DFT results

| formula | symmetry | method | result |
|---|---|---|---|
| cubic V3OsN (vanadium osmium nitride) | Pm-3m, No. 221 | r²SCAN | bulk modulus 275 GPa |
| orthorhombic Cl2Cs2F2Ge | Fmm2, No. 42 | r²SCAN+rVV10 | shear modulus 7 GPa; Young's modulus 19 GPa |